[rev-vdW-DF2 with HSE06 band edges] Zn4SeS3 in #215, Sn_Se center, an ordered alloy, with the pure elements as reservoirs (remark: not checked against measurements): formation energy ΔE_f with the Fermi level at the center of the bandgap = 4.21 eV, equilibrium charge state for a mid-gap Fermi level = 0.00 e
[r2SCAN-D4//ωB97X-D3(BJ)] gas-phase abstraction reaction Rh(C5H4C2H5)(CO)2 + CH3 → Rh(cyclo[C(CHCH3)CHCHCHCH])(CO)2 + CH4 (remark: the same calculation in ωB97M-V missed its lab check on activation energies): ΔH‡(298 K) relative to separated reactants on the doublet surface = 18.3 kJ mol⁻¹
[PBEsol on r2SCAN geometries] a-SiO2 surface with 4.1 Si-CH3 moieties per nm², one impact of a neutral 25 eV Xe atom, incident along the normal, aimed at a point 0.1 Å from the highest Si atom, on a line that passes 1.28 Å from H 1.7 Å above the top and 1.40 Å from C 0.8 Å above the top, slab at 0 K, at the moment of the greatest force on the projectile (remark: not checked against measurements; one trajectory, not a mean; a learned potential made the glass): E_pot relative to the resting slab plus the isolated projectile = 9.62 eV
[HSE06 on r2SCAN geometries] amorphous 2:1:2 indium-gallium-zinc oxide, O atom (bonded to 2 In and 1 Ga; 3.07 Å from the defect) at an O vacancy with one H 3.5 Å away (charge -1; as H on metal; the missing O was bonded to 2 In and 1 Zn; the metals nearest to the vacant site are In at 1.6 Å, Zn at 1.7 Å, Zn at 1.8 Å, In at 3.6 Å and Zn at 4.0 Å) (remark: such values missed their lab check; a learned potential made the glass; metals trap two of the electrons, and in HSE06 such forms are almost never as stable as charge +1): electric quadrupole coupling constant C_Q of the O-17 nucleus = 3.81 MHz
[HSE06] MgAl2O4 spinel, Ba_Al center (remark: a lower state may be missing; not checked against measurements): emission FWHM at 300 K for electron capture in charge state 0 = 0.72 eV
[HSE06 ΔSCF on r2SCAN+rVV10 geometries] bare Si(111), with adatoms and rest atoms (2×2), C atom (bonded to 3 H and C; one of 2 alike) of intact adsorbed acetylacetone (enol), coverage 0.65 per nm² (remark: not checked against measurements; the real surface's full reconstruction is left out; at best metastable, as a reacted form is lower): C 1s core-level shift relative to C bonded to 3 H and C in gas-phase Hacac, averaged over 2 such atoms = -1.79 eV
[PBEsol (partly with r2SCAN force constants) + T-matrix] ZnInGaO4 in #160, As_Ga center, ordered model, neutral (remark: not checked against measurements; the real, disordered material conducts heat much less well): lowest phonon scattering resonance frequency (sharp or broad) from phase-shift analysis = 2.2 THz
[r2SCAN] amorphous oxide of Ga and Zn in the atomic ratio 2:1, O atom (bonded to 3 Ga and 1 Zn; 3.48 Å from the defect) at interstitial H (charge +1; as a hydroxyl; nearest metals Ga at 2.5 Å, Ga at 2.6 Å, Ga at 2.7 Å, Zn at 2.9 Å and Ga at 2.9 Å) (remark: such values missed their lab check; a learned potential made the glass; includes a lasting rearrangement of the glass): electric quadrupole coupling constant C_Q of the O-17 nucleus = -3.47 MHz, EFG asymmetry parameter η = 0.44
[r2SCAN] HfZrO4 in #7, C_O–W_Hf center, polar orthorhombic phase, Hf and Zr in alternate (001) planes, charge 0, at a 3-fold site of O, C1 symmetry, local vibrational mode: the only one, mainly a stretch of W-C: fraction of the mode's kinetic energy localized on the defect's C atom = 0.93, kinetic energy fraction of the mode localized on a W neighbor at 1.78 Å from the defect C = 0.04
[DD-r2SCAN] beta-Si3N4 in P63/m, Al on Si's site next to C on Si's site, net spin 1 μB at charge 0 and 0 μB at charge -1, in a metastable form at charge 0 (remark: such values missed their lab check): Franck–Condon relaxation energy in charge state 0 after a vertical transition from charge state -1 = 0.88 eV, Huang-Rhys parameter for charge state 0, from the relaxed geometry of charge state -1 = 12, effective harmonic phonon energy of the q = 0 potential energy curve in the 0/-1 configuration coordinate diagram = 64 meV, Franck–Condon relaxation energy in charge state -1 after a vertical transition from charge state 0 = 1.03 eV, Huang-Rhys parameter for charge state -1, from the relaxed geometry of charge state 0 = 13, effective harmonic phonon energy of the q = -1 potential energy curve in the 0/-1 configuration coordinate diagram = 74 meV
[r2SCAN] diamond-cubic Ge in #227, F_i–O_i center, at the measured lattice, charge -1, Cs symmetry, local vibrational mode: the highest of 2, an asymmetric Ge-O-Ge stretch (remark: the cell may be too small): fraction of the mode's kinetic energy localized on the defect's O atom = 0.91, greater of the fractional contributions to the mode kinetic energy from the 2 Ge neighbours 1.78 Å away from the O of the defect = 0.05, kinetic energy fraction of the mode localized on the smaller contributor of the 2 Ge neighbors at 1.78 Å from the defect O = 0.04, angle of the mode eigenvector to a ⟨111⟩ axis at the defect's oxygen atom = 3 °
[RPBE] Co diffusion along the Σ11 symmetric tilt grain boundary of fcc Cu with boundary plane (332) and tilt axis [1-10] (remark: the same calculation in r2SCAN missed its lab check): solute segregation energy from the preferred site in bulk copper (negative for binding) = 0.00 eV
[HSE06 ΔSCF on r2SCAN geometries] amorphous In-Ga oxide (In:Ga = 1:5), Ga atom (neighbours O at 1.85, 1.85, 1.87 and 1.87 Å; nearest metal Ga at 3.07 Å; 2.13 Å from the defect) at an O vacancy (charge +2; the missing O was bonded to 3 Ga; nearest metals Ga at 1.6 Å, Ga at 2.0 Å, Ga at 2.1 Å, In at 2.9 Å and Ga at 3.6 Å) (remark: not checked against measurements; a learned potential made the glass; without the cell's charged background, about 0.2 eV higher per unit of positive charge): Ga 2p chemical shift in binding energy, referenced to the average of all Ga sites in the defect-free film = 0.93 eV
[r2SCAN] excess bromine atom in a-Ta2N, mean over cells (remark: not checked against measurements; a cell of the glass isn't fully settled; a most stable site has a host atom moved to another place, and a lower one may have been missed; a site's energy may be too low, if the glass itself settled; a learned potential made the glass): zero-point vibrational energy correction to the dissolution energy at the most favourable site, with respect to Br2 gas = 0.02 eV
[PBEsol] perovskite (BaZrO3)_8 cell with Gd occupying 2 of the Ba positions and 1 more left vacant, lowest arrangement found, stress-free, space group Pmm2, pseudocubic axes a ≤ b ≤ c, single domain at 0 K and fixed strain (remark: not checked against measurements; the cell is polar, so this may be a frozen ferroelectric's response): secant permittivity along c between ±1 MV/cm = 34.9, induced polarization along c at 1 MV/cm = 3.00 μC/cm2, energy-storage density W at E = 1 MV/cm (E ∥ c) = 1.49 J/cm³
[ωB97M-V//ωB97X-D3(BJ)] the gas-phase abstraction Cu(Me-amd) + H → Cu(CH3NC(CH3)NCH2) + H2, Me-amd: N,N'-dimethylacetamidinate: Eckart tunnelling factor κ at 100 °C for the highest TS = 1, Eckart tunnelling factor κ at 200 °C for the highest TS = 1, Eckart tunnelling factor κ at 300 °C for the highest TS = 1, Eckart tunnelling factor κ at 400 °C for the highest TS = 1
[ωB97M-V//ωB97X-D3(BJ)] gas-phase dissociative electron attachment e⁻ + La(NMe2)2(OH) → La(NMe2)2⁻ + OH (remark: not checked against measurements): reaction threshold energy from thermochemistry at 0 K = 4.68 eV
[HSE06] alpha-quartz GeO2 in #152, Y_Ge center, charge 0, spin 1/2, about C1 symmetry, nucleus: Ge with 4 O at 1.70 to 1.77 Å, 4.03 Å from the atom with the most spin (remark: a lower, rearranged state exists; the isotropic part lacks core polarization): germanium-73 hyperfine tensor eigenvalue closest to zero = 1.16 MHz, ⁷³Ge principal hyperfine coupling constant of intermediate magnitude = 1.35 MHz, largest-magnitude principal value of the ⁷³Ge hyperfine tensor = 1.42 MHz
[r2SCAN+rVV10] bare Al(111), band of the rock of CH3 bonded to Si (the lower in wavenumber of 2 such; 3 modes per cell) at the reacting site after the step SiMe3* → SiMe2* + Me* (earlier: SiMe3(NMe2) dissociates at its bond to NMe2), 1.1 nm² cell (remark: such values missed their lab check in r2SCAN+rVV10; the product may have lower forms): ν̃_harm of the band's lowest-wavenumber component = 709 cm⁻¹, harmonic wavenumber of the highest mode in the band = 759 cm⁻¹
[PBEsol] clean (110) surface of tungsten, band of the W-O stretch of O bonded to Mo and W (mixed with the Mo-O stretch of O bonded to Mo and W; one mode per cell) at the reacting site after the step MoOCl4 → MoOCl3* + Cl*, 1.1 nm² cell (remark: such values missed their lab check in r2SCAN+rVV10; the product may have lower forms): harmonic frequency = 623 cm⁻¹
[PBEsol on HSE06 geometries] non-crystalline Al2O3 layer over a non-crystalline InGaZnO4 underlayer, O vacancy with added 2 Cl (charge 0; 0.9 Å into the amorphous InGaZnO4 from the interface; nearest its centre are Al at 1.3 Å, O at 1.3 Å and O at 1.9 Å) in a stack (remark: atoms' shifts narrowly missed their lab check; one small model of the interface; includes a wider rearrangement of the stack): initial-state shift in the 1s binding energy of one oxygen atom caused by the defect centered 3.3 Å away = -0.37 eV, initial-state shift in the 2p binding energy of one gallium atom caused by the defect centered 3.4 Å away = 0.48 eV, initial-state shift in the 1s binding energy of one oxygen atom caused by the defect centered 3.7 Å away = 0.02 eV, initial-state shift in the 2p binding energy of one zinc atom caused by the defect centered 3.8 Å away = 0.41 eV, defect-induced O 1s core-level binding energy shift (initial-state approximation, single atom at 4.2 Å from the defect centre, lower-valued of 2 groups there) = -0.06 eV, defect-induced O 1s XPS binding energy shift in the initial-state approximation for the one atom of the higher-valued of 2 types located 4.2 Å from the center of the defect = 0.45 eV
[binary-encounter-Bethe (BEB) theory on G0W0 levels//ωB97X-D3(BJ)] gaseous Hf(NMe2)2(NEtMe), name: bis(dimethylamido)(ethylmethylamido)hafnium (remark: not checked against measurements): maximum total EI cross section = 35.2 Å², electron impact energy at maximum σ_ion = 70 eV
[RPBE//rev-vdW-DF2] fluorine-assisted activation HI* + F* → HF* + I* on Mo(110) precovered with 10.7 F per nm², 1.12 nm² cell (remark: the layer has a lower arrangement that the search missed): change in apparent activation energy relative to the clean surface, both measured from the gas phase = 0.90 eV
[rev-vdW-DF2] bare Rh(111), ordered monolayer of the sulfonic acid C8H18O3S (R-SO3H → RSO3* + ½ H2, R = octyl) (remark: not checked against measurements; a small difference, which magnifies errors): ΔE per added molecule (3.22 → 4.02 molecules/nm², ΔE < 0 favorable) = -1.9 eV, ΔE per added molecule (4.02 → 4.60 molecules/nm², ΔE < 0 favorable) = -1.9 eV